{"formula": "KAgAlF₆", "sg": "C2", "xc": "DFT-r2SCAN", "electron density-of-states effective mass [m_0]": 7.6, "conduction band effective density of states Nc at 300 K [per cm³]": 5.3e+20, "opposite-spin CB edge relative to the overall CB minimum [eV]": 4.38, "effective mass of a hole (m*h) [m_0]": 9.3, "mdh* [m_0]": 6.3, "Nv at 300 K [per cm³]": 3.9e+20}
{"formula": "Zr3NbZn2", "sg": "Cmmm", "xc": "DFT-r2SCAN", "real part of the dielectric constant at a wavelength of 633 nm": 3.9, "imaginary permittivity ε″ at 633 nm": 22}
{"formula": "Ti₃Fe₂Co", "sg": "P3̄m1", "xc": "DFT-r2SCAN", "average Bader volume per Ti atom [Å3]": 9.8, "average Bader volume per Fe atom [Å3]": 16.5, "average Bader volume per Co atom [Å3]": 16.4}
{"formula": "KTmSiS4", "sg": "P21", "xc": "r2SCAN shifted to the HSE06 gap", "zero-frequency electronic refractive index": 2.13, "electronic part of the relative permittivity (εel)": 4.52, "index of refraction n for 589 nm light": 2.20, "long-wavelength refractive-index anisotropy": 0.087, "birefringence value (Δn) at λ = 589 nm": 0.103, "V-number": 22}
{"formula": "BaSi", "sg": "Cmcm", "xc": "DFT-r2SCAN", "D(EF) [per eV per atom]": 0.24}
{"formula": "Ba₅As₂OSe", "sg": "Cmc2₁", "xc": "r2SCAN+rVV10", "first-order pressure coefficient of the electronic gap [meV/GPa]": -23.1, "calculated derivative of the band gap with respect to ln V [eV]": 0.71, "calculated change in the smallest direct energy gap per unit volumetric strain [eV]": 0.71, "B [GPa]": 30.7}
{"formula": "C4H5N3O4S", "sg": "P21/c", "xc": "DFT-HSE06", "calculated band gap [eV]": 4.13}
{"formula": "MgRu₂Sn", "sg": "Fm3̄m", "xc": "DFT-r2SCAN", "ruthenium site moment [μ_B]": 0.27}